{"formula": "Al₃AgY₂", "sg": "R3̄m", "xc": "DFT (r2SCAN)", "formation energy [eV/atom]": -0.51}
{"formula": "SmLiS₂", "sg": "R3̄m", "xc": "DFT (r2SCAN)", "r2SCAN high-frequency relative permittivity": 5.48}
{"formula": "η2-AlCu (5 1 1̄)", "sg": "C2/m", "xc": "DFT (r2SCAN)", "E_surf [J/m²]": 1.44}
{"formula": "MnSc2O4", "sg": "Fd-3m", "xc": "Boltzmann equation in r²SCAN", "remark": "without scattering by spins", "κL anisotropy (max/min) at 300 K from the r²SCAN phonon BTE": 1.00, "smallest principal value of the lattice thermal conductivity tensor at 300 K from the Boltzmann transport equation with r²SCAN [W m-1 K-1]": 17.22, "lattice thermal conductivity (κxx + κyy + κzz)/3 at 300 K (r2SCAN, BTE) [W m-1 K-1]": 17.22}
{"formula": "Co20Al3B6", "sg": "Fm-3m", "xc": "r²SCAN, quasi-harmonic to first order", "mean linear thermal expansion coefficient at 300 K from r2SCAN [×10⁻⁶ K⁻¹]": 12.33, "average linear thermal expansion coefficient from 300 to 1000 K calculated with r2SCAN [×10⁻⁶ K⁻¹]": 14.1, "Grüneisen γ (300 K, r²SCAN)": 2.19, "αV BT (300 K, r²SCAN) [MPa/K]": 8.06}
{"formula": "SnRhSm (101̄0)", "sg": "P6̄2m", "xc": "DFT (r2SCAN)", "E_surf [J/m²]": 1.32}
{"formula": "Cu7Ge", "sg": "Fm-3m", "xc": "DFT (r2SCAN)", "formation energy [eV/atom]": 0.01}
{"formula": "Nb₂Te (0 0 1)", "sg": "P4/nmm", "xc": "DFT (r2SCAN)", "electron work function [eV]": 3.88}
{"formula": "Y₃CSb", "sg": "P4/mbm", "xc": "DFT (r2SCAN)", "bandwidth of hyperbolic dispersion [eV]": 0.00, "chroma C*": 7, "L*": 65, "a* (+ red, − green)": 5, "CIE b*": 4, "smallest principal value of ħω_p [eV]": 3.17}
{"formula": "Li₂Si₂O₅ (lithium disilicate)", "sg": "Ccc2", "case": "temperature: 300, mass of: Si, mass: 72.6", "xc": "Boltzmann equation in the hybrid HSE06, with Si's mass set to 72.6", "proportion of lattice thermal conductivity due to interband phonon tunnelling at 300 K (Boltzmann transport, HSE06, modified mass for one element) [%]": 6.42, "four-phonon scattering fraction for heat-carrying phonons at 300 K (BTE, HSE06, one element's mass changed) [%]": 12.6, "median mean free path for heat conduction at 300 K from the phonon Boltzmann equation with HSE06 and a modified mass for one element [nm]": 73.1, "lattice thermal conductivity along the a axis at 300 K from the Boltzmann transport equation using HSE06, with the mass of one element altered [W m-1 K-1]": 7.86, "lattice thermal conductivity along the b axis at 300 K from the Boltzmann transport equation in HSE06 with the atomic mass of one element changed [W m-1 K-1]": 6.24, "c-axis lattice thermal conductivity κl at T = 300 K from Boltzmann transport with the HSE06 hybrid functional and a modified mass for one element [W m-1 K-1]": 10.92}
{"formula": "CuLaTe₂", "sg": "P2₁/c", "xc": "DFT (r2SCAN)", "formation energy [eV/atom]": -1.19}
{"formula": "BaAs₂P", "sg": "C2/m", "xc": "ensemble Monte Carlo (on r²SCAN's valleys corrected by HSE06)", "remark": "with couplings borrowed from higher states", "v_drift (electrons, F = 100 kV/cm) [10⁷ cm/s]": 0.70}